Computed values

crystal & symmetry & theory & electric field gradient V$_{zz}$ at Ag [×10²¹ V/m²] & electric field gradient asymmetry η at the silver nucleus & electric field gradient V$_{zz}$ at Zn [×10²¹ V/m²] & electric field gradient asymmetry η at the zinc nucleus & Zn quadrupolar coupling constant C$_Q$ (absolute value) [MHz] & max. NQR freq. (Zn) [MHz] \\
\hline
AgZn2Al & Pmmm & DFT (r2SCAN) & -2.28 & 0.26 & 1.89 & 0.77 & 5.58 & 1.53 \\